First-principles data

r²SCAN ΔSCF on r²SCAN+rVV10 geometries gives an N atom (bonded to H and 2 C; donating an H bond to O) of intact adsorbed pyrrole on OH-terminated m-HfO2(-111) (terminal OH: 2.3 nm⁻², bridging OH: 2.3 nm⁻²) (adsorbate coverage of 0.76 per nm²) (remark: not checked against measurements) a core-level N 1s binding-energy shift (relative to N bonded to H and 2 C in gaseous pyrrole) of -1.05 eV, an initial-state part of the N 1s shift (relative to N bonded to H and 2 C in gaseous pyrrole) of 0.44 eV and a final-state (screening) part of the N 1s shift (relative to N bonded to H and 2 C in gaseous pyrrole) of -1.49 eV.

PBEsol ΔSCF on r²SCAN geometries predicts that the point defect H_i in beta-Si3N4 (charge +1, atom: N with 1 H at 1.08 Å and 3 Si at 1.83 Å, 1.1 Å from the defect) (remark: such values missed their lab check) has a N 1s binding energy shift with respect to the corresponding site in the pristine bulk of 2.11 eV and a N 1s binding energy minus its site-averaged value in the defect-free lattice of 1.83 eV.

PBEsol ΔSCF on r²SCAN+rVV10 geometries predicts that an N atom (in C12H34HfN4; bonded to 2 C and Hf; one of 2 alike) of reacted Hf(NEtMe)4 (turned into C12H34HfN4 (with H2 from the slab, on O)) on α-cristobalite SiO2(101) surface with 4.9 single silanol groups per nm² (adsorbate coverage of 0.61 per nm²) (remark: not checked against measurements; other products may be lower) has a N 1s core-level shift relative to N bonded to 2 C and one Hf in gas-phase Hf(NEtMe)4 of 1.00 eV.

PBEsol ΔSCF on r²SCAN+rVV10 geometries predicts that an N atom (in N2; bonded to N, and to Ru of the surface) of reacted N2O (split into N2 (on Ru) and O (on Al and Ru)) on bare, unpassivated (110) RuAl (adsorbate coverage of 1.00 per nm²) (remark: not checked against measurements; other products may be lower) has a ΔBE(N 1s) relative to N-bonded N in N2O gas, after adding the adsorbate-free surface work function Φ of -3.35 eV.